interstitial H in the near-interface region of the Al2O3/As-terminated GaAs(001) system, in GaAs, 1.0 Å from interface 2 (lower As-terminated GaAs(001) face/Al2O3), bonded to 1 As for q = +1 and 1 As for q = -1 | HSE06 (remark: one site in one model; a metastable level; this method missed its lab check) | transition level above valence band of GaAs (+1/0): 1.09 eV | transition level below conduction band of GaAs (+1/0): 0.16 eV | transition level above valence band of amorphous Al2O3 (+1/0): 4.74 eV | transition level below conduction band of amorphous Al2O3 (+1/0): 0.70 eV | transition level above valence band of GaAs (0/-1): 0.61 eV | transition level below conduction band of GaAs (0/-1): 0.64 eV
V_O near the HfO2/GaAs(001) interface (Ga-terminated GaAs), 0.4 Å into the amorphous HfO2 from interface 2, the lower cation-terminated (001) face of GaAs against HfO2, at a site bonded to 2 Ga + 1 Hf | HSE06 (remark: one site in one model; one charge is only metastable; this method missed its lab check) | transition level above valence band of GaAs (-1/-2): 1.61 eV | transition level below conduction band of GaAs (-1/-2): -0.36 eV | transition level above valence band of amorphous HfO2 (-1/-2): 3.81 eV | transition level below conduction band of amorphous HfO2 (-1/-2): 1.75 eV